DFT results

crystal, space group, theory, remark, result
triclinic CaV2O4, P1, r2SCAN+U, -, C44 41.1 GPa; C55 33.6 GPa; C66 47.7 GPa; C14 24.3 GPa; C15 7.1 GPa; C16 -8.4 GPa
monoclinic Sr2CrO5, C2/m, r2SCAN, elastically unstable, C44 -28.1 GPa; C55 15.3 GPa; C66 0.3 GPa; C15 9.1 GPa; C25 -0.4 GPa; C35 -11.8 GPa
monoclinic W2O3(PO4)2, P21/m, r2SCAN, -, C11 94.3 GPa; C12 42.6 GPa; C13 17.2 GPa; C22 290 GPa; C23 28.6 GPa; C33 121 GPa
rhombohedral FePtO2, R-3m, r2SCAN+U, -, C11 262 GPa; C12 121 GPa; C13 137 GPa; C33 611 GPa; C44 56.7 GPa; C14 -5.2 GPa
rhombohedral RbAuF6, R-3, r2SCAN, -, C11 36.2 GPa; C12 11.5 GPa; C13 6.7 GPa; C33 41.7 GPa; C44 5.2 GPa; C14 0.7 GPa
orthorhombic La3RhO7, Cmcm, r2SCAN, -, C44 44.5 GPa; C55 66.8 GPa; C66 43.2 GPa
monoclinic Y4MnS7, Cm, r2SCAN, -, C11 123 GPa; C12 44.5 GPa; C13 56.1 GPa; C22 161 GPa; C23 46.5 GPa; C33 121 GPa
tetragonal Y2TiTaSi2, P-4m2, r2SCAN, -, C11 156 GPa; C12 96.1 GPa; C13 60.0 GPa; C33 174 GPa; C44 68.5 GPa; C66 90.5 GPa